DFT results

At the hybrid DFT (HSE06) level, As on the O site (3-fold site) in cotunnite HfO2 (Pnma) (1 of 16 replaced) shows a computed largest E_g near the Fermi energy of 1.473 eV, a computed highest occupied to lowest unoccupied eigenvalue gap of 1.473 eV, a net spin magnetization integrated over the cell of 1 Bohr magnetons and a maximum local spin moment of 0.399 Bohr magnetons. Experiment gives undoped HfO2 (monoclinic, P21/c) a band gap of 5.7 eV.